Simulation summary

Crystal & System & Method & Remark & Result \\
\hline
amorphous In-Ga-Zn oxide (In:Ga:Zn = 1:1:4) & Zn atom (bonded to 4 O; 1.92 Å from the defect) at an O vacancy (charge +2; the missing O was bonded to 1 In and 3 Zn; nearest metals Zn at 1.9 Å, Zn at 2.1 Å, In at 2.2 Å, Zn at 2.5 Å and Zn at 3.6 Å) & LAK on r2SCAN geometries & such values missed their lab check; a learned potential made the glass & quadrupole coupling C_Q of ⁶⁷Zn 24.6 MHz \\
a-InGaZnO$_4$ at a low density of 4.75 g/cm³ & Zn atom (bonded to 4 O; 3.75 Å from the defect) at an O vacancy (charge +2; the missing O was bonded to 1 In, 1 Ga and 1 Zn; nearest metals In at 2.4 Å, Zn at 2.5 Å, Ga at 3.0 Å, Ga at 3.4 Å and Zn at 3.8 Å) & r2SCAN meta-GGA & such values missed their lab check; a learned potential made the glass; includes a lasting rearrangement of the glass & quadrupole coupling C_Q of ⁶⁷Zn 20.0 MHz; field-gradient asymmetry η 0.60 \\
a-In-Zn-O (cation ratio In:Zn = 1:5) & Zn atom (bonded to 4 O; 2.57 Å from the defect) at interstitial H (charge -1; as a hydroxyl; nearest metals In at 2.3 Å, Zn at 2.4 Å, Zn at 2.5 Å, Zn at 2.5 Å and Zn at 2.6 Å) & LAK on r2SCAN geometries & such values missed their lab check; a learned potential made the glass; metals trap two of the electrons, and in HSE06 such forms are almost never as stable as charge +1 & quadrupole coupling C_Q of ⁶⁷Zn -20.9 MHz \\
amorphous In-Ga-Zn oxide (In:Ga:Zn = 1:3:6) & Zn atom (neighbours O at 1.94, 1.97 and 2.04 Å; H at 1.69 Å; nearest metal Zn at 2.92 Å; 1.69 Å from the defect) at interstitial H (charge -1; as H on metal; nearest metals Zn at 1.7 Å, Zn at 1.7 Å, Ga at 2.6 Å, Zn at 2.7 Å and Ga at 3.0 Å) & HSE06 on r2SCAN geometries & such values missed their lab check; a learned potential made the glass; usually not the lowest form at this charge & quadrupole coupling C_Q of ⁶⁷Zn -18.7 MHz; field-gradient asymmetry η 0.39 \\
a-In-Zn-O (cation ratio In:Zn = 1:1) & Zn atom (bonded to 4 O; 3.96 Å from the defect) at an O vacancy (charge 0; the missing O was bonded to 2 In and 1 Zn; nearest metals In at 1.7 Å, Zn at 2.0 Å, In at 2.2 Å, In at 3.1 Å and Zn at 3.8 Å) & LAK on r2SCAN geometries & such values missed their lab check; a learned potential made the glass & quadrupole coupling C_Q of ⁶⁷Zn -14.0 MHz \\
amorphous In-Zn oxide (In:Zn = 1:3) & Zn atom (bonded to 5 O at 1.97 to 2.19 Å), defect-free, quenched sample 4 & HSE06 on r2SCAN geometries & such values missed their lab check; a learned potential made the glass & quadrupole coupling C_Q of ⁶⁷Zn 21.1 MHz \\